Simulation summary

SevenNet-0 (machine-learned potential) predicts that NiCuAl2 [P4/mmm] (remark: doubtful: it relaxed to a cell whose proportions differ from the given one's by over 8%) has a softest optical mode frequency at q = 0 (negative if unstable) of 70.85 cm-1.
GGA-PBEsol gives InAlPSb [Pmm2] (under uniaxial strain of +1.2% in the [001] direction) an E_strain of 0.657 meV per atom and a uniaxial normal stress (compression negative) of 0.661 GPa.
GGA-PBE predicts that LaZn2Si2 [Imm2] (using the SrZn2Si2 cell parameters) has a mean nearest-neighbor separation of 2.666 angstrom and an average nearest-neighbor distance at the 16-coordinate La site of 3.351 angstrom.
LDA (VWN) gives RuCoPtAg [Pmmm] a net magnetic moment μ of 0.69 μB/atom.
GGA-PBEsol predicts that Zn2SSe [P-4m2] (-1.5% uniaxial strain along [100], other dimensions held) has a mean nearest-neighbor separation of 2.347 angstrom, a distance from zinc to the closest atom in its first coordination shell of 2.323 angstrom and a longest Zn–X distance (X = first-shell neighbor) of 2.415 angstrom.
LDA predicts that CuGaAsCl [R3m] has a softest optical mode frequency at q = 0 (negative if unstable) of 65.35 cm-1.
SevenNet-l3i5 (machine-learned potential) gives BiRuO3 [R3c] (remark: without LO-TO splitting) a maximum zone-center phonon frequency (no LO-TO splitting) of 548 cm-1.
rev-vdW-DF2 predicts that InBN2 [P-6m2] (remark: without LO-TO splitting) has a maximum zone-center phonon frequency (no LO-TO splitting) of 885 cm-1.
GGA-PBEsol gives 4H-silicon carbide [P63mc] (uniaxial strain ∥ [11-20]: +2%, transverse dimensions constant) a softest optical mode frequency at q = 0 (negative if unstable) of 186.7 cm-1.
GGA-PBE gives LaAlSe3 [I-4m2] a formation energy per atom of -1.30 eV per atom.
r²SCAN gives NaLiMn4S8 [F-43m] (at 15 GPa) an electronic DOS in a window of about ±0.4 eV centered on the Fermi energy of 0.368 states/eV per atom, a spin polarisation of the electronic states near the Fermi level of -74.81 % and a maximum site-projected spin moment of 2.523 Bohr magnetons.
MEAM (force field) predicts that Co2Fe2Ni [I4mm] has a bulk elastic modulus of 190 GPa.